Calculated properties

TASK run on Cs2W3O9(TeO3) (space group #173) finished: computed offset of the lowest direct gap above the band gap from the TASK meta-GGA = 0.00 eV